Computed values

CuNi2In [Cmcm] by TM => optical reflectivity at a wavelength of 589 nm 57.23 %, 589 nm refractive index 2.363, 589 nm extinction coefficient 3.285, 193 nm refractive index 1.352, 193 nm extinction coefficient 1.956
orthorhombic AsCuPdSbSr [Cmme, no. 67] by DFT (PBEsol) => N(E) within ~0.4 eV of E_F 0.434 states/eV per atom
monoclinic BaCd2K2Te4 [C2/m, no. 12] by DFT (PBEsol) => G_Hill 5.31 GPa, modulus of elasticity (Hill average) 13.71 GPa, VRH Poisson's ratio 0.291, longitudinal wave velocity of the polycrystalline aggregate 1.955 km s⁻¹, transverse sound velocity v_t of the polycrystalline aggregate 1.060 km s⁻¹
cubic IrTiZn2(110) [F-43m, no. 216], 8.6 Å thick by DFT (r2SCAN) (remark: doubtful: the cells may differ in a second way, such as a distortion that only some of them made, so their differences needn't come from the stated change) => surface energy 1.70 J/m²
cubic HfMgPdPt(110) [F-43m, no. 216], 4.6 Å thick by DFT (r2SCAN) => N(E) within ~0.2 eV of E_F 0.613 states/eV per atom
Rb2MgIBr3 [C2/m] by LC-ωPBE => theoretical energy gap 9.48 eV
tetragonal BMg3N3(110) [P4/mmm, no. 123], 4.4 Å thick by DFT (r2SCAN) => E_vac − E_CBM 2.91 eV
tetragonal PuTe2(001) [P4/nmm, no. 129], 8.7 Å thick by PET-OMat-S (machine-learned potential) => surface energy 0.32 J/m²
hexagonal N4NbTaV2 [P-6m2, no. 187], Hf_Ta center, on 1 of 4 sublattice sites by hybrid DFT (HSE06) => N(E) within ~0.4 eV of E_F 0.223 states/eV per atom
trigonal P2Pb2Se6Sn [P3, no. 143] by hybrid DFT (HSE06) => theoretical energy gap 0.91 eV
pyrochlore-type In2O7Si2, Ir_In center, on 1 of 8 sublattice sites by B1WC => theoretical largest E_g near the Fermi energy 2.594 eV, theoretical highest occupied to lowest unoccupied eigenvalue gap 2.594 eV
tetragonal O2V(101) [I4/m, no. 87], 8.1 Å thick by DFT (PBEsol) => magnetic moment per atom 0.33 μB per atom
SrAl4O7 [C2/c], Se substituting for Al (site 1 of 2), 1 in 8 by hybrid DFT (HSE06) => theoretical largest E_g near the Fermi energy 2.013 eV, theoretical highest occupied to lowest unoccupied eigenvalue gap 2.013 eV, total spin moment per cell 1 μB [experiment: SrAl4O7 (C2/c): optical gap = 5.11 eV (powder, doped with 15% Dy3+, combustion synthesis, UV absorption)]
tetragonal Ga2Se2Te [I41md, no. 109] by DFT (r2SCAN) => formation energy from the elements -0.62 eV per atom
hexagonal Co3GaSc2 [P63/mmc, no. 194] by r2SCAN+rVV10 => N(E) within ~0.4 eV of E_F 0.649 states/eV per atom, spin polarisation near the Fermi level -27.61 %, highest spin moment of any atom 1.686 μB
rhombohedral BaMnO8S2 [R-3, no. 148], Mn_S^× center, 36-atom supercell by DFT (r2SCAN) => total spin moment per cell 16 μB, highest spin moment of any atom 4.247 μB